- pentavanadium octasulfide (V₅S₈) (C2/m, #12), substitutional Li impurity at the vanadium site (Li_V) (site 1 of 3), 1/10 substitution: optPBE-vdW (remark: doubtful: the moment doesn't fit the electron count, so bands are partly filled on this k-mesh) M_tot per cell 11.36 Bohr magnetons, maximum local spin moment 1.648 Bohr magnetons
- TiAu₂Al (Fm3̄m, #225), (110) surface plane, 11.3 Å slab: HSE06 vacuum work function 4.7 eV
- HfPtGe (P6̄2m, #189), (101̄0) surface plane, 5.8 Å slab: PBEsol electronic density of states near the Fermi level (within about 0.2 eV) 0.864 states/eV per atom
- La2ZnPtO6 (R-3), neutral La vacancy, 30-atom cell: HSE06 maximum local spin moment 0.610 Bohr magnetons
- ordered Sb₂Se₁.₅Te₁.₅ (Cm, #8), 2D form, number of layers: 2: HSE06@PBE calculated E_gap 0.6 eV; vs experimental value: bulk Sb2Se1.5Te1.5 (alloy): optical gap 0.09 eV (optical properties)
- Hf₄ZrC₂N₃ (C2/m, #12): optB88-vdW (remark: doubtful: it includes the strain energy of another functional's geometry) heat of formation -1.8 eV atom⁻¹
- ordered TaW₂.₅Mo₀.₅N₄ (P1, #1), neutral W vacancy (V_W) (site 2 of 5), 32-atom simulation cell: PBEsol electronic density of states near the Fermi level (within about 0.4 eV) 0.362 states/eV per atom
- discandium carbide (Sc₂C) (P3̄m1, #164), substitutional Nb impurity at the Sc site (Nb_Sc), 1/18 substitution: r²SCAN lattice parameter a 3.310 angstrom, cell length c 5.605 angstrom, average distance from the dopant site to its 3 nearest neighbors 2.111 angstrom, relative variation of the volume per atom -1.723 %